Calculated properties

formula  space group  system  functional  result
rhombohedral Zn2CoWO6  R3  -  r2SCAN+U  average second-order on-site IFC of Zn atoms 159 N/m; average second-order on-site IFC of Co atoms 161 N/m; average second-order on-site IFC of W atoms 605 N/m; average second-order on-site IFC of O atoms 221 N/m
LiHoW2O8  P2/c  at 300 K  DFT (r2SCAN)  frequency at 50% cumulative lattice thermal conductivity 67 cm⁻¹; frequency at 90% cumulative lattice thermal conductivity 490 cm⁻¹
BiCu2AlSe4  I-42m  -  r2SCAN+rVV10 and r2SCAN  frequency of the strongest IR mode 329 cm⁻¹; IIR of the strongest band 815 km/mol; total IR intensity 1561 km/mol; largest ωLO among the polar modes 368 cm⁻¹
orthorhombic SrCaSn2O6  Pmn2_1  at 600 K  DFT (r2SCAN)  lattice thermal conductivity (κl) along [100] 2.6 W/mK; κph ∥ b 2.6 W/mK; κL along c 2.7 W/mK